Computed values

DFT-r2SCAN gives Si7Sb [R-3m] (far pair) a shortest distance between the two Sb atoms of 4.617 Å. DFT-r2SCAN gives Bi₇Sb [Pm] (middle pair) a shortest distance between the two Sb atoms of 4.512 Å.